At the PET-MAD-S 1.6 (machine-learned potential) level, a two-dimensional crystal of SnSSe (biaxially strained in plane by -1.6%) shows a lowest Γ-point phonon frequency excluding acoustic modes (imaginary reported as negative) of 135.4 cm⁻¹.
At the PBEsol level, Ru2NiAl (Fm-3m) shows a lowest Γ-point phonon frequency excluding acoustic modes (imaginary reported as negative) of 148.3 cm⁻¹.
At the SevenNet-l3i5 (machine-learned potential) level, LuNbO4 (P-4m2) shows a lowest Γ-point phonon frequency excluding acoustic modes (imaginary reported as negative) of -188.6 cm⁻¹.
At the GFN1-xTB (tight binding) level, fluorite-type CoSi2 (Fm-3m) (+3% uniaxial strain along [110], other dimensions held) shows a lowest Γ-point phonon frequency excluding acoustic modes (imaginary reported as negative) of 263.4 cm⁻¹.